Computed values

When CaFe2O4-type Gd2BaO4 (U: 5, valence: 3) is calculated with r²SCAN+U, with Gd³⁺ and U = 5 eV, the highest filled 4f level in r2SCAN+U is -4.7 eV and the lowest-lying empty 4f level position calculated with r2SCAN + Hubbard U is 7.0 eV.
We ran r²SCAN+U, with Pr³⁺ and U = 5 eV on Pr3RhTe4 [I-42d] (U: 5, valence: 3) and found that its highest filled 4f level in r2SCAN+U is -4.7 eV and its lowest-lying empty 4f level position calculated with r2SCAN + Hubbard U is 1.0 eV.